DFT results

When tetragonal (P42/nmc) Hf$_{0.5}$Zr$_{0.5}$O$_2$:La with La at a cation-site fraction of 12.5% and compensating V_O at an O-site fraction of 3.12% (clamped to the polar phase's (111) plane at -2% biaxial strain, in its own lowest orientation, one quasi-random Hf14Zr14La4O62 cell) is calculated with HSE06 on r2SCAN+rVV10 geometries (remark: the same calculation in r2SCAN+rVV10 missed its lab check; the tetragonal cell is distorted, and is tetragonal only on average), the energy relative to the antipolar Pbca film is -38.8 meV per formula unit.